First-principles data

According to r2SCAN, AgW3O9F (Cc) has a mean Bader charge (Ag) of 0.84 e, a mean Bader charge (W) of 3.17 e, a mean Bader charge (O) of -1.07 e and a mean Bader charge (F) of -0.72 e.

According to r2SCAN+U, trigonal TlFeNpO6 (P-31c) has a mean Bader charge (Tl) of 1.74 e, a mean Bader charge (Fe) of 1.92 e, a mean Bader charge (Np) of 2.83 e and a mean Bader charge (O) of -1.08 e.